In experiments on LaS (Fm-3m), the formation enthalpy is -456 kJ/mol (298 K). PET-OMATPES (a learned potential that was trained on r2SCAN), at its own relaxed structure and not DFT's gives rock-salt LaS (Fm-3m) a formation energy from the elements of -2.44 eV atom⁻¹.